Computed values

According to PET-OMat-S (machine-learned potential), ordered Hf0.5Zr0.5N in P4/mmm has an energy of mixing from HfN and ZrN in the Fm-3m structure of 1.442 meV/atom.